formula	symmetry	method	remark	energy of mixing ΔE_mix (reference states: Ge8SSe5Te2 and Sn8SSe5Te2, both in space group Pm) [meV atom⁻¹]
monoclinic Sn4Ge4SSe5Te2	Pm	rev-vdW-DF2	doubtful: the cell and its end members may not have kept one structure	18.64